rev-vdW-DF2 predicts that a sheet of Nb2Se3Te (+1% biaxial strain in its plane) has a computed band gap of 0.00 eV.

HSE06@PBE predicts that GaAl2In2N5 [C2, no. 5] has a computed band gap of 2.61 eV.